When Ga3RuSc2 (R-3m, rhombohedral) is calculated with DFT-r2SCAN, the stiffness coefficient c11 is 196 GPa, the stiffness coefficient c12 is 84.0 GPa, the stiffness coefficient c13 is 80.5 GPa, the stiffness coefficient c33 is 261 GPa and the stiffness coefficient c14 is 11.0 GPa.
We ran DFT-r2SCAN on Sc4Ge2Sb (I-42d, tetragonal) and found that its orbital-resolved DOS at EF for Sc 3d (eV⁻¹ per Sc atom) is 0.96, its orbital-resolved DOS at EF for Ge 4s (eV⁻¹ per Ge atom) is 0.004, its orbital-resolved DOS at EF for Ge 4p (eV⁻¹ per Ge atom) is 0.064, its orbital-resolved DOS at EF for Sb 5s (eV⁻¹ per Sb atom) is 0.004 and its orbital-resolved DOS at EF for Sb 5p (eV⁻¹ per Sb atom) is 0.059.
When Sc9GaAl2 (P4/mmm) is calculated with DFT-r2SCAN, the DOS(EF) is 0.72 per eV per atom.
When AlMg3Ba2Ge4 (P-4m2, tetragonal) is calculated with DFT-r2SCAN, the E_form is -0.49 eV/atom.
When Al3Y5 (I4/mcm, tetragonal) is calculated with DFT-r2SCAN, the Y 4d orbital occupancy per atom is 2.0, the occupied Y 4d band center relative to the Fermi level is -1.33 eV, the Al 3p orbital occupancy per atom is 2.5 and the occupied Al 3p band center relative to the Fermi level is -1.46 eV.
We ran r²SCAN+U on KCeMnWO6 (R3m) and found that its electron DOS effective mass is 5.6 m_0, its effective density of states at the conduction band edge at 300 K is 3.3e+20 cm^-3, its CB1–CB2 separation within the CBM spin channel is 0.07 eV, its hole density-of-states effective mass is 35 m_0, its effective density of states in the valence band at 300 K is 5.1e+21 cm^-3 and its ΔE to next VB (same spin) is 0.03 eV.
We ran DFT-r2SCAN on Co4Fe (I4/mmm, tetragonal) and found that its net spin moment is 2.11 μB/atom. When Fe0.2Co0.8 (alloy) is measured, the saturation moment per atom is 1.95 μB.
When SnAg4Pd (C2/m, monoclinic) is calculated with DFT-r2SCAN, the electric field gradient (EFG) Vzz at palladium nuclei is 4.03 ×10²¹ V/m², the EFG asymmetry (Pd) is 0.38, the magnitude of the Pd quadrupole coupling constant is 64.4 MHz, the max. NQR freq. (Pd) is 18.8 MHz, the electric field gradient (EFG) Vzz at tin nuclei is -8.38 ×10²¹ V/m² and the EFG asymmetry (Sn) is 0.09.
We ran DFT-r2SCAN on Sc2O2Se (I4/mmm, tetragonal) and found that its me* is 2.70 m_0.
We ran r²SCAN+rVV10 on C16H12F3NO4S (P-1, triclinic) and found that its N 2p orbital occupancy per atom is 3.6, its centre of gravity of the occupied N 2p states with respect to the top of the valence band is -5.70 eV, its S 3p orbital occupancy per atom is 1.6, its centre of gravity of the occupied S 3p states with respect to the top of the valence band is -7.42 eV, its F 2p orbital occupancy per atom is 5.3 and its centre of gravity of the occupied F 2p states with respect to the top of the valence band is -6.08 eV.
We ran DFT-r2SCAN on Ga4Mg5Ge (P4/mmm, tetragonal) and found that its stiffness coefficient c11 is 84.0 GPa, its stiffness coefficient c12 is 30.5 GPa, its stiffness coefficient c13 is 43.7 GPa, its stiffness coefficient c33 is 98.7 GPa, its stiffness coefficient c44 is 21.6 GPa and its stiffness coefficient c66 is 29.0 GPa.
We ran r²SCAN+rVV10 on Ag2Sb3Te3Se2 (I4/mmm, tetragonal) and found that its resistivity–mean free path product along the worst axis is 275 ×10⁻¹⁶ Ω m².